tungsten silicide W5Si3 [I4/mcm], substitutional C (C_Si) in the off-centre configuration, Si(8h) | r2SCAN | relaxation volume (192-site supercell): -4.8 Å³ | distance from the defect atom to the nearest W atom: 2.29 Å | displacement of the C defect atom from the center of its site: 0.66 Å | Bader charge of the C defect atom: -1.39 e
HNEtMe adsorbed on bare NiSi(010), in the setting Pnma, whose b is the shortest axis, molecular adsorbate, areal density 0.89 nm⁻² | rev-vdW-DF2 (remark: may include a relaxation of the slab itself; the thin slab distorts; the surface is metastable, as it has a lower form) | shortest bond from adsorbate N to surface Si: 1.98 Å
gas-phase ligand exchange Al(N(CH3)2)3 + BH3 → AlH(N(CH3)2)2 + BH2N(CH3)2 | ωB97X-D3(BJ) | Al-N distance (reacting bond in the first reactant): 1.78 Å | Al-N Mayer bond order (reacting bond in the first reactant): 1.11 | Hirshfeld charge on the Al in the first reactant: 0.58 e | B-H distance (reacting bond in the second reactant): 1.20 Å | B-H Mayer bond order (reacting bond in the second reactant): 0.98 | Hirshfeld charge on the B in the second reactant: 0.18 e
bcc-Mo(110)/RhAl(110) (CsCl structure) heterointerface, stack given from the bottom up, 4/2 in-plane cell matching, maximum strain 2.9%, parallel close-packed rows | LAK + Landauer transport (remark: the same calculation in r2SCAN missed its lab check on sharp joins of pure metals; an idealized interface) | specific resistance: 4.41 fΩ m² | mean electron reflection probability (incident from the lower Mo): 86.4 % | mean electron reflection probability (incident from the upper RhAl): 57.4 % | Landauer conductance per area: 0.1630 ×10¹⁵ S/m²
molybdenum silicide Mo5Si3 [I4/mcm], migration of a lattice Mo atom into a neighboring V_Mo site, migration between symmetry-equivalent Mo sites at Wyckoff position 16k, jump length 2.86 Å, vector (0, 0.15, -0.5) in lattice coordinates | LAK + a wind-force scattering model (remark: the same calculation in r2SCAN missed its lab check; its sign is often wrong in transition metals) | electron-wind coefficient K, the wind's effective charge times the resistivity (negative if pushed along the electron flow) (current along the jump): -245 μΩ cm
an isolated pair of neutral Li and Si atoms, lowest electronic state found, relative to the separate atoms | scalar-relativistic r2SCAN (remark: not checked against measurements) | interaction energy (0.25 Å apart): 697.3 eV | interaction energy (0.3 Å apart): 500.1 eV | interaction energy (0.35 Å apart): 370.4 eV | interaction energy (0.4 Å apart): 276.4 eV | interaction energy (0.45 Å apart): 207.1 eV | interaction energy (0.5 Å apart): 156.1 eV
3C-SiC [F-43m], substitutional strontium impurity at the carbon site | r2SCAN with HSE06 band edges (remark: not converged with the cell's size; an unsure finite-size correction) | transition level above valence band (+3/+2): 1.11 eV | transition level below conduction band (+3/+2): 1.12 eV
[Pd(C5H7O2)(H2O)2]⁺ cation in water, square planar, singlet, ligand bound by 2 carbonyl O; ligand, in any protonation state: acetylacetonate | ωB97M-V/SMD//B3LYP-D4 with no outer waters (remark: a structure keeps a stray imaginary mode) | intrinsic atomic orbital charge on Pd: 1.02 e | intrinsic atomic orbital charge on the acetylacetonate ligand: -0.36 e | mean intrinsic atomic orbital charge per water ligand: 0.17 e | intrinsic atomic orbital charge on the most positive H: 0.448 e